Task: estimate the GGA-PBEsol result for Sn₅Pb₇Si₄ (tin lead silicide) (P3m1).
Answer: N(E) within ~0.4 eV of EF 0.291 states/eV per atom